DFT results

Compound; Symmetry; System; Method; E_form [eV per atom]
AgPb; P4/mmm, tetragonal; SL with (m, n) = (1, 1); DFT-PBEsol; 0.1
Mg3SSe2; I-4m2, tetragonal; -; DFT-r2SCAN; -1.5